Computed values

We ran r2SCAN with HSE06 band edges on substitutional Sb on the P site in cubic gallium monophosphide (with the pure elements as reservoirs) (remark: not checked against measurements) and found that its formation energy ΔEf with the Fermi level at the center of the bandgap is 1.17 eV and its lowest-formation-energy charge state at midgap is 0.00 e.
We ran r2SCAN+rVV10 on initially bare Mo(100), after adsorbing 30.3 F per nm² (0.79 nm² cell) (remark: a rebuilt layer, which a real surface needn't reach; from a provisional projection; its electronic state is in doubt; r2SCAN+rVV10's magnetism here may be an artefact) and found that its bond-averaged F-Mo ICOHP for added F atoms with Mo coordination number 2 is -3.01 eV and its ⟨ICOBI⟩(F–Mo), added F, CN_Mo = 2 is 0.34.